Computed values

According to HSE06+D3(BJ), AlBiSe (P21/m) (+2.4% uniaxial strain along [010], other dimensions held) has a computed lowest direct bandgap of 1.210 eV, an E(ε) − E(0) of 3.990 meV atom⁻¹ and a uniaxial tensile stress (negative in compression) of 1.894 GPa.